Calculated properties

gaseous Rh(acac), name: (acetylacetonato)rhodium; ωB97M-V without VV10//ωB97X-D3(BJ) (remark: not checked against measurements; a ground state's spin is unsure; spin-contaminated); mean static electronic polarizability: 15.6 Å³
gaseous Mo(CO)4(N2), name: tetracarbonyl(dinitrogen)molybdenum; ωB97M-V without VV10//ωB97X-D3(BJ) (remark: not checked against measurements); mean static electronic polarizability: 18.9 Å³
gaseous MoCl(NMe2), name: chloro(dimethylamido)molybdenum; ωB97M-V without VV10//ωB97X-D3(BJ) (remark: not checked against measurements); mean static electronic polarizability: 15.0 Å³
gaseous Nb(OMe)2, name: dimethoxoniobium; ωB97M-V without VV10//ωB97X-D3(BJ) (remark: not checked against measurements); mean static electronic polarizability: 14.4 Å³
gaseous GeMe3(NCO), name: (isocyanato)trimethylgermane; ωB97M-V without VV10//ωB97X-D3(BJ) (remark: not checked against measurements); mean static electronic polarizability: 13.2 Å³
gaseous MoCp2Me2, name: bis(cyclopentadienyl)dimethylmolybdenum; ωB97M-V without VV10//ωB97X-D3(BJ) (remark: not checked against measurements); mean static electronic polarizability: 24.6 Å³
gaseous YCl3(OMe2), name: trichloro(dimethyl ether)yttrium; ωB97M-V without VV10//ωB97X-D3(BJ) (remark: not checked against measurements); mean static electronic polarizability: 16.3 Å³
gaseous VCl3(NCO), name: trichloro(isocyanato)vanadium; ωB97M-V without VV10//ωB97X-D3(BJ) (remark: not checked against measurements); mean static electronic polarizability: 15.9 Å³
gaseous GaF3(py), name: trifluoro(pyridine)gallium; ωB97M-V without VV10//ωB97X-D3(BJ) (remark: not checked against measurements); mean static electronic polarizability: 12.9 Å³
gaseous Zn(NHMe)2, name: bis(methylamido)zinc; ωB97M-V without VV10//ωB97X-D3(BJ) (remark: not checked against measurements); mean static electronic polarizability: 10.4 Å³
gaseous WCl4(OH), name: tetrachloro(hydroxo)tungsten; ωB97M-V without VV10//ωB97X-D3(BJ) (remark: not checked against measurements); mean static electronic polarizability: 16.6 Å³
gaseous GeH3(SH), name: (sulfanyl)germane; ωB97M-V without VV10//ωB97X-D3(BJ) (remark: not checked against measurements); mean static electronic polarizability: 8.24 Å³